DFT (r2SCAN) predicts that trigonal Mo2 Na1 O8 Rb3 in P-3m1, trigonal has a volume of 18 Å³ per atom.